Simulation summary

We ran r²SCAN on NaLi2RuH5 in Immm and found that its mean atoms-in-molecules (AIM) basin volume for Na is 8.9 Å³, its mean atoms-in-molecules (AIM) basin volume for Li is 3.6 Å³, its mean atoms-in-molecules (AIM) basin volume for Ru is 18.3 Å³ and its mean atoms-in-molecules (AIM) basin volume for H is 9.4 Å³.
We ran r2SCAN+rVV10 on C17H10Br2O4S in P-1 and found that its ΔEf is -0.13 eV per atom.